{"compound": "Pt3TeS2Se3", "space_group": "P3m1", "method": "HSE06+D3(BJ)", "remark": "doubtful", "mean density of states in a window of roughly ±0.4 eV centred on E_F [states/eV per atom]": 0.110}
{"compound": "Ni3Cu5", "space_group": "Cmmm", "method": "DFT-PBEsol", "remark": "doubtful: the average over energy may be far from the value at the Fermi level itself, and can even change the other way", "mean density of states in a window of roughly ±0.4 eV centred on E_F [states/eV per atom]": 1.094}
{"compound": "NaBa3Ru2O9", "space_group": "P-3m1", "system": "neutral interstitial carbon (C_i), 30 atoms/cell", "method": "r2SCAN+SOC", "mean density of states in a window of roughly ±0.4 eV centred on E_F [states/eV per atom]": 0.488}
{"compound": "Cr3Si-type Nb3Si", "method": "optB88-vdW", "mean density of states in a window of roughly ±0.4 eV centred on E_F [states/eV per atom]": 1.105}
{"compound": "HfTi2SnS8", "space_group": "C2/m", "system": "As substituting for S (next to 1 Hf and 2 Ti), 1 in 32", "method": "DFT (r2SCAN)", "mean density of states in a window of roughly ±0.4 eV centred on E_F [states/eV per atom]": 0.214}
{"compound": "BaScO3", "space_group": "Pm-3m", "system": "substitutional tin on the scandium site (Sn_Sc), 1 out of 8", "method": "AM05", "mean density of states in a window of roughly ±0.4 eV centred on E_F [states/eV per atom]": 0.919}
{"compound": "GaAlNAs", "space_group": "P2221", "system": "neutral vacant gallium site (Va_Ga), 32 atoms/cell", "method": "HSEsol", "mean density of states in a window of roughly ±0.4 eV centred on E_F [states/eV per atom]": 0.135}
{"compound": "Sc6Al2CO", "space_group": "Fm-3m", "system": "Zn substituting for Al, 1 in 8", "method": "SG4", "mean density of states in a window of roughly ±0.4 eV centred on E_F [states/eV per atom]": 0.437}
{"compound": "YCu4", "space_group": "Fmmm", "system": "Sc substituting for Y, 1 in 6", "method": "hybrid DFT (HSE06)", "mean density of states in a window of roughly ±0.4 eV centred on E_F [states/eV per atom]": 0.375}
{"compound": "Ti5Nb2", "space_group": "C2/c", "method": "DFT (r2SCAN)", "mean density of states in a window of roughly ±0.4 eV centred on E_F [states/eV per atom]": 1.201}
{"compound": "MgAu14Al", "space_group": "P4/mmm", "system": "substitutional platinum on the gold site (Pt_Au) (site 4 of 5), 1 out of 28", "method": "DFT (r2SCAN)", "mean density of states in a window of roughly ±0.4 eV centred on E_F [states/eV per atom]": 0.312}
{"compound": "RuCo6", "space_group": "R-3m", "method": "DFT-PBEsol", "mean density of states in a window of roughly ±0.4 eV centred on E_F [states/eV per atom]": 1.264, "spin polarization near E_F [%]": -41.59, "G_VRH [GPa]": 124.8, "E_Hill [GPa]": 320.4, "elastic modulus C11 [GPa]": 460.4, "elastic modulus C12 [GPa]": 166.8}
{"compound": "Y6Ge2As3Se", "space_group": "P-1", "method": "r2SCAN+SOC", "mean density of states in a window of roughly ±0.4 eV centred on E_F [states/eV per atom]": 0.330}
{"compound": "1T-PtTe2", "system": "substitutional silver on the platinum site (Ag_Pt), 1 out of 9", "method": "DFT (LDA)", "mean density of states in a window of roughly ±0.4 eV centred on E_F [states/eV per atom]": 0.425}
{"compound": "IrSnSe4", "space_group": "C2/m", "system": "substitutional sulfur on the selenium site (S_Se) (next to 1 Ir and 2 Sn), 1 out of 24", "method": "HSE06+D3(BJ)", "mean density of states in a window of roughly ±0.4 eV centred on E_F [states/eV per atom]": 0.447}
{"compound": "Zr3Ru3Ge2Si", "space_group": "P-62m", "method": "r2SCAN+SOC", "mean density of states in a window of roughly ±0.4 eV centred on E_F [states/eV per atom]": 0.445}
{"compound": "Sc3Zn9Al2", "space_group": "C2/m", "method": "TM", "mean density of states in a window of roughly ±0.4 eV centred on E_F [states/eV per atom]": 0.449}
{"compound": "BaGa4Al3", "space_group": "P4/mmm", "system": "substitutional mercury on the aluminum site (Hg_Al) (8-fold site), 1 out of 12", "method": "DFT (LDA)", "mean density of states in a window of roughly ±0.4 eV centred on E_F [states/eV per atom]": 0.306}
{"compound": "VTa4NbC6", "space_group": "P3m1", "system": "Mn substituting for V, 1 in 4", "method": "DFT (LDA)", "mean density of states in a window of roughly ±0.4 eV centred on E_F [states/eV per atom]": 0.394, "spin polarization near E_F [%]": 7.18, "total magnetization of the cell [μ_B]": 2.454, "largest local spin magnetic moment μ_spin [μ_B]": 2.010}
{"compound": "CaMg8Y3", "space_group": "P3m1", "method": "OFR2", "mean density of states in a window of roughly ±0.4 eV centred on E_F [states/eV per atom]": 0.939}
{"compound": "TiPtGa", "space_group": "P63/mmc", "system": "substitutional zirconium on the titanium site (Zr_Ti), 1 out of 12", "method": "LDA (VWN)", "mean density of states in a window of roughly ±0.4 eV centred on E_F [states/eV per atom]": 0.678}
{"compound": "Ca2RhAl3", "space_group": "P63/mmc", "system": "neutral vacant calcium site (Va_Ca), 36 atoms/cell", "method": "r2SCAN-L", "mean density of states in a window of roughly ±0.4 eV centred on E_F [states/eV per atom]": 0.521}
{"compound": "LaSnSe", "space_group": "P4/nmm", "system": "neutral tin on the lanthanum site (Sn_La), 24 atoms/cell", "method": "hybrid DFT (HSE06)", "mean density of states in a window of roughly ±0.4 eV centred on E_F [states/eV per atom]": 0.341}
{"compound": "Hf4GaGeC2", "space_group": "P-6m2", "system": "F substituting for C, 1 in 8", "method": "hybrid DFT (HSE06)", "mean density of states in a window of roughly ±0.4 eV centred on E_F [states/eV per atom]": 0.283}